compound & symmetry & system & experiment & method & remark & computed energy gap [eV] \\
\hline
Sc$_3$IrRhPb & P4mm & - & - & DFT-LDA & - & 0.0 \\
Ag$_2$ZnSnS$_4$ & Ama2 & - & - & GGA-PBEsol & doubtful: the gap is so narrow that the bands may be crossed or inverted & 0.0 \\
Ag$_2$SbGaTe$_4$ & C2 & - & - & r²SCAN0 & - & 1.6 \\
SiC & P3m1 & (11$\bar{2}$0) biaxial strain, ε = -2% & unstrained SiC (hexagonal, P63mc): band gap 3.26 eV & HSE & - & 2.4 \\